Simulation summary

Cu₃Cd₂SbO₆ [No. 12], temperature: 300, grain: 50
functional: Boltzmann equation in PET-MAD, on a structure that the potential relaxed and DFT didn't
average lattice thermal conductivity at 300 K for a grain size of 50 nm (BTE, machine-learning potential): 2.84 W/m-K

MgZn₂P₂ [No. 164], temperature: 300
functional: r²SCAN
highest principal lattice thermal conductivity (LTC) at 300 K from an r2SCAN phonon BTE calculation: 3.81 W/m-K
direction-averaged phonon thermal conductivity of the isotopically pure crystal at 300 K from the Boltzmann transport equation with r2SCAN: 3.46 W/m-K
four-phonon (4ph) share of scattering among the phonons responsible for heat transport at 300 K from the Peierls–Boltzmann equation in r2SCAN: 10.0 %
thermal-conductivity-weighted median phonon mean free path at 300 K from r2SCAN BTE calculations: 19.8 nm
κph,a (300 K, r2SCAN BTE): 3.81 W/m-K
κ_lat,b (300 K, BTE, r2SCAN): 3.81 W/m-K

CsReO4 [F-43m]
functional: PBE0
E_f: -1.81 eV/atom
experiment: CsReO4 (Pnma): formation enthalpy -1.859 eV/atom (298 K)

W₃O₅(PO₄)₂ [No. 2]
functional: r2SCAN+rVV10
remark: the magnetic order is undecided
magnetization M: 0.08 μ_B/atom

PrY₄PtAu₄Ga₃₀ [No. 83]
functional: r²SCAN
lowest optical phonon frequency: 22 1/cm
frequency of the highest optical mode at q = 0 neglecting LO–TO splitting: 269 1/cm
frequency of Y vibrating in phase with its periodic images: 66 1/cm

Mg₃Zn₃Mn₂Mo₇ON₁₄ [No. 156]
functional: r²SCAN
energy relative to the most stable decomposition products: 11 meV atom⁻¹
atomization energy per atom: 5.00 eV/atom

Ni₃Sb [No. 139]
functional: r²SCAN
ρ_calc: 9.82 g cm⁻³
atomization energy per atom: 4.23 eV/atom
density of states at the Fermi level: 0.36 per eV per atom

Ti2RuRh [Fm-3m], spin-orbit: if heavy
functional: r2SCAN with the coupling to phonons
Sommerfeld constant from r2SCAN with any spin-orbit coupling correction included: 13.98 mJ/(mol K²)